{"formula": "TlSbSe₂", "sg": "C2/c, #15", "xc": "hybrid DFT (HSE06)", "calculated band gap [eV]": 1.01, "experiment": "TlSbSe2 (monoclinic, P21): band gap 0.82 eV (single crystal)"}
{"formula": "Na₃VOS₃", "sg": "R3m, #160", "xc": "r²SCAN+rVV10", "magnetic moment [μB/atom]": 0.00}